First-principles data

Within HSE, C on Si's site near the interface of nitrided SiO2 on 4H-SiC(11-20) (3.7 Å into the 4H-SiC from interface 2, at a site bonded to 4 C) (remark: one site in one model; this method missed its lab check) is found to have an isotropic hyperfine constant a_iso for C-13 on the atom carrying the most spin, charge state +1 of 70.4 MHz.